formula & symmetry & system & functional & total magnetic moment per atom [μB per atom] \\
\hline
PtU(001) surface & Cmcm & 9.9-Å-thick slab & DFT (LDA) & 0.61 \\
BiMnSe3 & P21/m & (010) surface, 12.7 Å film & DFT-PBEsol & 0.56 \\